Simulation summary

amorphous SiO2 with one OH group per six Si atoms (Si36O75H6 model), one CO2 molecule, at the bottleneck of one simulation cell, within a ring of 9 Si and 9 O, centered 1.22 Å from the nearest atom of the unperturbed glass, shortest contact C···O 2.44 Å / PBE0-D3(BJ) on r²SCAN+rVV10 geometries (remark: not checked against measurements; the glass is a bond-switching model; a lower path may be missing) / permeation energy barrier ΔE_perm (top of the easiest pathway through the glass, with the free gas as zero): 1.32 eV / diffusion activation energy ED (maximum along the most favourable pathway through the glass, measured from the most stable site): 1.73 eV
monoclinic HfO2 [P21/c], Nb on Hf's site next to a vacancy of O, on the O site with 4 Hf neighbours at a mean 2.20 Å, net spin 0 μB at charge +1 and 1 μB at charge 0 / r2SCAN meta-GGA (remark: the host also self-traps holes; such energies were too low in their lab check) / vertical optical emission energy, defect to valence band, charge 0 before capture: 2.39 eV / E_abs for hole photoemission to the valence band from q = +1 (vertical): 3.97 eV
silicon dangling bond with two Si neighbors and one O neighbor, near the interface of a HfO2/SiO2 bilayer on Si(001), 0.5 Å into the Si from interface 4, the lower (001) face of Si against SiO2, total charge +1, reaction: Si-H + H on an anion → bare Si + H2 / HISS + transition-state theory with a kT/h prefactor (remark: one path at one site in one model; the reactants have a lower arrangement; the same calculation in HSE06 missed its lab check) / log10 of the ZPE-corrected forward rate constant in s⁻¹ at 125 °C: 2.0 / log10 of the ZPE-corrected forward rate constant in s⁻¹ at 400 °C: 6.7
bare Ge(100), with buckled dimers (p(2×2)), reaction GeCl4 → GeCl3* + Cl*, 1.28 nm² cell / r²SCAN+rVV10 (remark: not checked against measurements) / ΔE_rxn (separated reactants → adsorbed products): -2.48 eV
isolated neutral Ba–Hf atom pair, state: lowest found, ratio: interaction energy / unscreened nuclear repulsion energy / scalar-relativistic r²SCAN (remark: not checked against measurements; lacks spin-orbit coupling, which matters here) / V(r)/[Z₁Z₂e²/(4πε₀r)] at a separation of 1.1 Å: 0.00378 / V(r)/[Z₁Z₂e²/(4πε₀r)] at a separation of 1.2 Å: 0.00274 / V(r)/[Z₁Z₂e²/(4πε₀r)] at a separation of 1.3 Å: 0.00200 / V(r)/[Z₁Z₂e²/(4πε₀r)] at a separation of 1.4 Å: 0.00144 / V(r)/[Z₁Z₂e²/(4πε₀r)] at a separation of 1.5 Å: 0.00103 / V(r)/[Z₁Z₂e²/(4πε₀r)] at a separation of 1.6 Å: 0.000738
InGaZnO4 in the amorphous phase, O atom (bonded to 1 In, 1 Ga and 2 Zn; 2.92 Å from the defect) at interstitial H (charge +1; as a hydroxyl; nearest metals Ga at 2.3 Å, Zn at 2.5 Å, Zn at 2.5 Å, In at 2.6 Å and Zn at 2.7 Å) / r2SCAN meta-GGA (remark: not checked against measurements; a learned potential made the glass; without the cell's charged background, about 0.2 eV higher per unit of positive charge; with the core hole its sign may differ) / initial-state O 1s core-level binding energy shift relative to the O average in the defect-free film: -0.05 eV / defect-induced initial-state shift in the O 1s binding energy of the same atom: 0.17 eV
isolated neutral Cu–Zr atom pair, spin-polarized (unrestricted), lowest state found / scalar-relativistic r²SCAN / N↑ − N↓ at 1.2 Å separation: 3 / N↑ − N↓ at 1.3 Å separation: 3 / N↑ − N↓ at 1.4 Å separation: 3 / N↑ − N↓ at 1.5 Å separation: 3 / N↑ − N↓ at 1.6 Å separation: 3 / N↑ − N↓ at 1.8 Å separation: 3
alpha-Ga2O3 [R-3c], Al on Ga's site / r2SCAN meta-GGA / Al–O nearest-neighbour bond length for charge +1: 1.85 Å / magnitude of the Al displacement from its lattice site for defect charge +1: 0.17 Å
the gas-phase reaction BiH2(NEtMe) → BiH2(NHMe) + C2H4 / r²SCAN-D4//PBE0-D3(BJ) (remark: not checked against measurements) / enthalpy of activation, ΔH‡, at T = 298 K for one step: 225.3 kJ/mol
α-AlF3(01-12) with one extra AlF3 formula unit, ligand transfer F* + AlCl(CH3)2 → CH3* + AlFCl(CH3), which hands CH3 to the added Al atom (originally bonded to 5 F; already with 2 CH3 in place of as many F), surface unit cell of 1.92 nm² / ωB97M-V//r²SCAN+rVV10 (remark: not checked against measurements) / ΔE_ads before reaction (negative if bound): -2.24 eV
C [Fd-3m], substitutional Mn, q = +1, S = 2/2, without phonon–carrier scattering, n_def = 1×10²⁰ cm⁻³ / PBEsol (partly with r²SCAN force constants) + T-matrix and Boltzmann transport (remark: the same calculation in r2SCAN missed its lab check on dopants that give free carriers; leaves out scattering by the defect's spin or reorientation; from a small supercell, whose images affect the defect strongly) / lattice thermal conductivity (T = 300 K, boundary mean free path Λb = 20 nm): 63.6 W/mK / lattice thermal conductivity (T = 300 K, boundary mean free path Λb = 100 nm): 169 W/mK / lattice thermal conductivity (T = 300 K, boundary mean free path Λb = 1000 nm): 317 W/mK
gaseous TeO2⁺, doublet, cation of: tellurium dioxide / ωB97X-D3(BJ) / ZPE correction: 0.118 eV
adsorbate-free Rh(111), surface Rh atom (bonded to 9 Rh, and to O of the adsorbate; 0.1 Å above the adsorbate-free surface's top heavy atom) beside reacted AlMe2(OiPr) (split into C4H10AlO (on Rh) and CH3 (on Rh)), surface concentration Γ = 1.01 nm⁻² / r²SCAN ΔSCF on r²SCAN+rVV10 geometries (remark: its lab check passed, but had no case like this; other products may be lower) / Fermi-referenced Rh 3d5/2 XPS binding energy calibrated to a single measured peak: 307.08 eV / ΔBE(Rh 3d5/2) vs. the substrate peak: -0.14 eV / initial-state term of ΔEB(Rh 3d5/2) relative to the substrate line: -0.21 eV / core-hole screening contribution to the Rh 3d5/2 BE shift relative to the substrate signal: 0.07 eV
SiGe:B (F-43m, N_B = 8.7×10²⁰ cm⁻³, 3.7% of Si sites), ordered alloy, periodically repeated neutral dopants, lattice constants fixed at the undoped r2SCAN values, no SOC / TASK on r²SCAN geometries (remark: not checked against measurements) / Ec(L) − E_CBM in the undoped host: 0.541 eV / doping-induced shift of the L valley relative to the conduction band edge: -0.046 eV
a Ge dangling bond (backed by three O) with P in place of the Ge near the interface of nitrided GeO2 on Ge(001), 5.1 Å into the amorphous GeO2 from interface 1 / HSE06 hybrid DFT (remark: one site in one model; the defect moves or rebonds away from this site; not checked against measurements) / passivation reaction energy (negative if exothermic) exchanging atoms with black P and Ge (Fermi level at mid-gap of Ge): -1.73 eV
Si(100)-(2×1) surface with every dimer terminated by one H per atom, loaded with 3.4 HCl/nm², removal of one surface atom as SiCl3(g), surface unit cell of 1.18 nm² / RPBE//r²SCAN+rVV10 (remark: not checked against measurements; a rebuilt layer, which a real surface needn't reach; an upper bound) / lowest-energy removal cost among the sites examined, any ligands taken off the surface: 2.10 eV
gas-phase dissociative electron attachment e⁻ + HfCpCl → HfCl + Cp⁻ / r²SCAN-D4//ωB97X-D3(BJ) (remark: not checked against measurements; a ground state's spin is unsure) / thermochemical threshold at 0 K: 3.03 eV
t-ZrO2:Bi (P42/nmc) with 6.25% Bi on the cation sublattice and 1.56% charge-compensating V_O on the O sublattice, stress-free, Zr30Bi2O63 SQS supercell, one configuration / r²SCAN+rVV10 (remark: not checked against measurements) / shortest edge length of the pseudo-cubic unit cell: 5.105 Å / bpc (apc ≤ bpc ≤ cpc): 5.108 Å / longest pseudocubic axis: 5.223 Å
gas-phase dissociative ionization e⁻ + In(allyl)2 → In(allyl) + allyl⁺ + 2 e⁻ / B2GP-PLYP-D3(BJ)//ωB97X-D3(BJ) (remark: not checked against measurements; a structure keeps a stray imaginary mode) / thermochemical threshold at 0 K: 8.24 eV
B2 NiAl [Pm-3m], Nb on Al's site / DFT (PBEsol) (remark: not checked against measurements) / isotropic elastic dipole (positive for lattice expansion): 7.1 eV
clean Ru(0001) vs. amorphous SiO2 with 4.1 OH/nm², initial uptake of (1-ethyl-1,4-cyclohexadiene)(ethylbenzene)ruthenium after the inhibitor (dimethylamino)trimethylsilane (100 Pa; a layer with a one-molecule gap in each cell wherever it stays), precursor partial pressure 10 Pa / transition-state theory on rev-vdW-DF2//r²SCAN+rVV10 (no better than guessing on published processes) (remark: this method missed its lab check on sticking probabilities; first steps on ideal surfaces, not a film's selectivity; one patch of a glass that a learned potential made; the limits are for a further step that takes 1 s or no time; the reference surface relaxed to a lower form; the slab has a lower form; this approach missed its lab check on selectivity; uptake on Ru(0001) may be too high; uptake on SiO2 is rough) / lower limit of log_10[R_uptake(Ru(0001))/R_uptake(SiO2)] at 150 °C: 8.9 / lower limit of log_10[R_uptake(Ru(0001))/R_uptake(SiO2)] at 250 °C: 4.8 / upper bound for the uptake rate on Ru(0001) relative to that on SiO2, as log10, at 150 °C: 22.3 / upper bound for the uptake rate on Ru(0001) relative to that on SiO2, as log10, at 250 °C: 21.9
gas-phase dissociation AlMe(NH2)⁺ → AlMe⁺ + NH2 / ωB97M-V//ωB97X-D3(BJ) (remark: not checked against measurements) / fragmentation energy at 0 K: 4.34 eV
NiSi(010) (clean surface, Pnma indexing, b = shortest axis), surface Si atom (bonded to 4 Ni and Si, and to O of the adsorbate; 0.1 Å above the adsorbate-free surface's top heavy atom) beside intact adsorbed SiMe3(OMe), surface concentration Γ = 0.89 nm⁻² / r²SCAN on r²SCAN+rVV10 geometries (remark: the thin slab distorts; the surface is metastable, as it has a lower form) / ground-state q_Bader(Si): 0.73 e / net Bader charge of the core-ionized silicon atom, core-hole charge included: 0.04 e
OZn, vacancy-fluorine pair (Va_Zn–F_O), q = 0, S = 1/2, approximately C1 symmetry / DD-PBE0 on HSE06 geometries / total fluorine spin population: 0.00 electrons / total oxygen spin population: 0.98 electrons / total zinc spin population: 0.02 electrons